At the ωB97X-D3(BJ) level, gaseous Zr(NMe2)⁺ (triplet, rearranged, cation of: (dimethylamido)zirconium) shows a Hirshfeld charge q(Zr) of 0.88 e and a Zr Hirshfeld spin population of 1.92.
At the ωB97X-D3(BJ) level, gaseous ZrOBr (name: bromooxozirconium) shows a Hirshfeld charge q(Zr) of 0.68 e, a Hirshfeld charge q(O) of -0.45 e, a Hirshfeld charge q(Br) of -0.22 e, a Zr Hirshfeld spin population of 0.98, an O Hirshfeld spin population of 0.00 and a Br Hirshfeld spin population of 0.02.
According to ωB97X-D3(BJ), gaseous ZrOBr2⁺ (doublet, cation of: dibromooxozirconium) has a Hirshfeld charge q(Zr) of 1.09 e, a Hirshfeld charge q(O) of -0.34 e, a charge on each bromine atom by Hirshfeld partitioning of 0.13 e, a Zr Hirshfeld spin population of 0.00, an O Hirshfeld spin population of 0.00 and a Hirshfeld spin on each Br of 0.50.
At the ωB97X-D3(BJ) level, gaseous Zr(MeCp)2(OMe) (name: methoxobis(methylcyclopentadienyl)zirconium) shows a Hirshfeld charge q(Zr) of 0.41 e, a least positive Hirshfeld charge on one methylcyclopentadienyl ligand of -0.08 e, a most positive Hirshfeld charge on one methylcyclopentadienyl ligand of -0.07 e, a net Hirshfeld charge on the methoxide ligand of -0.25 e, a Zr Hirshfeld spin population of 0.77 and a lowest Hirshfeld spin population on one methylcyclopentadienyl ligand of 0.11.
According to ωB97X-D3(BJ), gaseous ZrCpCl3 (name: trichloro(cyclopentadienyl)zirconium) has a Hirshfeld charge q(Zr) of 0.54 e, a Hirshfeld partial charge on the cyclopentadienyl (Cp) ligand of 0.10 e and a charge on each chlorine atom by Hirshfeld partitioning of -0.21 e.
According to ωB97X-D3(BJ), gaseous ZrCl3(OAc)⁺ (doublet, cation of: (acetato)trichlorozirconium) has a Hirshfeld charge q(Zr) of 0.84 e, a lowest net atomic charge on Cl from Hirshfeld population analysis of -0.06 e, a most positive Hirshfeld charge on a single Cl atom of 0.08 e, a Hirshfeld charge on the acetato ligand of 0.06 e, a Zr Hirshfeld spin population of 0.00 and a lowest Hirshfeld spin population among the chlorine atoms of 0.00.
At the ωB97X-D3(BJ) level, gaseous ZrBr2⁺ (doublet, cation of: zirconium dibromide) shows a Hirshfeld charge q(Zr) of 0.97 e, a charge on each bromine atom by Hirshfeld partitioning of 0.02 e, a Zr Hirshfeld spin population of 0.99 and a Hirshfeld spin on each Br of 0.01.
At the ωB97X-D3(BJ) level, gaseous Zr(SiH3)(OMe)3⁺ (doublet, cation of: trimethoxo(silyl)zirconium) shows a Hirshfeld charge q(Zr) of 0.92 e, a net Hirshfeld charge of the SiH3 fragment of 0.38 e, a Hirshfeld partial charge of each methoxide ligand of -0.10 e, a Zr Hirshfeld spin population of 0.31, a Hirshfeld spin population on the SiH₃ ligand of 0.68 and a spin population per OMe ligand (Hirshfeld) of 0.
According to ωB97X-D3(BJ), gaseous ZrCl⁺ (triplet, cation of: zirconium monochloride) has a Hirshfeld charge q(Zr) of 1.04 e, a Hirshfeld charge q(Cl) of -0.04 e, a Zr Hirshfeld spin population of 1.98 and a Cl Hirshfeld spin population of 0.03.
According to ωB97X-D3(BJ), gaseous Zr(OEt)4⁺ (doublet, cation of: tetraethoxozirconium) has a Hirshfeld charge q(Zr) of 0.90 e, a least positive Hirshfeld charge on one ethoxo ligand of -0.09 e, a most positive Hirshfeld charge on one ethoxo ligand of 0.39 e, a Zr Hirshfeld spin population of 0.01, a lowest Hirshfeld spin population on one ethoxo ligand of 0.00 and a highest Hirshfeld spin population on one ethoxo ligand of 0.96.
At the ωB97X-D3(BJ) level, gaseous ZrCl2Br2⁺ (doublet, cation of: dibromodichlorozirconium) shows a Hirshfeld charge q(Zr) of 0.75 e, a charge on each chlorine atom by Hirshfeld partitioning of -0.04 e, a charge on each bromine atom by Hirshfeld partitioning of 0.17 e, a Zr Hirshfeld spin population of -0.01, a Hirshfeld spin on each Cl of 0.00 and a Hirshfeld spin on each Br of 0.50.
According to ωB97X-D3(BJ), gaseous ZrCl(OMe)3 (name: chlorotrimethoxozirconium) has a Hirshfeld charge q(Zr) of 0.81 e, a Hirshfeld charge q(Cl) of -0.27 e and a Hirshfeld partial charge of each methoxide ligand of -0.18 e.
At the ωB97X-D3(BJ) level, gaseous ZrCp(NH2)2⁺ (singlet, cation of: diamido(cyclopentadienyl)zirconium) shows a Hirshfeld charge q(Zr) of 0.90 e, a Hirshfeld partial charge on the cyclopentadienyl (Cp) ligand of 0.24 e and a Hirshfeld charge on each NH2 ligand of -0.07 e.
At the ωB97X-D3(BJ) level, gaseous ZrCpH3⁻ (doublet, anion of: (cyclopentadienyl)trihydridozirconium) shows a Hirshfeld charge q(Zr) of 0.16 e, a Hirshfeld partial charge on the cyclopentadienyl (Cp) ligand of -0.39 e, a min. Hirshfeld charge, single terminal H on central Zr of -0.28 e, a maximum Hirshfeld charge q of an individual terminal H on the central Zr atom of -0.25 e, a Zr Hirshfeld spin population of 0.72 and a Hirshfeld spin population of the cyclopentadienyl (Cp) group of 0.22.
According to ωB97X-D3(BJ), gaseous Zr(SH)⁺ (triplet, cation of: (sulfanyl)zirconium) has a Hirshfeld charge q(Zr) of 0.97 e, a Hirshfeld charge of the sulfanyl group of 0.03 e, a Zr Hirshfeld spin population of 1.97 and a Hirshfeld spin population on the sulfanyl ligand of 0.03.
According to ωB97X-D3(BJ), gaseous ZrF4(NMe3) (name: tetrafluoro(trimethylamine)zirconium) has a Hirshfeld charge q(Zr) of 0.86 e, a charge on each fluorine atom by Hirshfeld partitioning of -0.28 e and a Hirshfeld charge on the trimethylamine ligand of 0.27 e.